Computed values

| formula | space group | case | method | result |
|---|---|---|---|---|
| SnGeCSi5 | P222 | +3% uniaxial strain along [001], other dimensions held | PBEsol | DOS within ~0.2 eV of E_F 0.203 states/eV per atom; ΔE vs. the undeformed cell 7.654 meV atom⁻¹; σ (uniaxial, tension positive) 4.208 GPa |
| GaIn3P2Sb2 | Pm | - | r2SCAN+rVV10 | atomic volume 28.2 Å3/atom |